crystal, case, functional, remark, Ge-H distance at the transition state (a bond that the reaction forms) [Å], Ge-Si distance at the transition state (a bond that the reaction forms) [Å], Ge-Ge distance at the transition state (a bond that the reaction breaks) [Å], Si-H distance at the transition state (a bond that the reaction breaks) [Å]
otherwise H-terminated Si(110), "reaction Ge2H5* + H* → GeH2* + GeH4(g) (elimination from an adsorbed fragment; the group's GeH3 leaves with the other site's H, and its Ge atom bonds to that site) at two bonded surface atoms (Si-Ge2H5 and Si-H), 1.25 nm² surface cell", r²SCAN+rVV10, the saddle covers only part of the step, 1.61, 3.18, 3.59, 1.89